Computed values

α-Al2O3, calcium–vacancy complex (Ca_Al–v_Al), charge -3, spin 1/2, about C1 symmetry, nucleus: Al with 6 O at 1.83 to 1.98 Å, 1.83 Å from the atom with the most spin
functional: PBEsol on HSE06 geometries
remark: the isotropic part lacks core polarization
²⁷Al isotropic hyperfine coupling constant: -19.4 MHz
b(²⁷Al) = (A∥ − A_iso)/2: 0.64 MHz

wurtzite AlN (P63mc), Sc on Al's site next to a vacancy of N, charge -1, spin 1, about Cs symmetry, nucleus: Al with 4 N at 1.86 to 1.90 Å, 5.3 Å from the atom with the most spin, mean of 2 alike
functional: HSE06 hybrid DFT
remark: the isotropic part lacks core polarization
²⁷Al isotropic hyperfine coupling constant: 13.0 MHz
b(²⁷Al) = (A∥ − A_iso)/2: 0.89 MHz